crystal & symmetry & system & functional & electron band mass [m_e] \\
\hline
ordered Mg$_{0.5}$Zn$_{0.5}$SiO$_3$ & No. 8 & at the lattice parameters of MgZnGe$_2$O$_6$ & DFT (r2SCAN) & 0.35 \\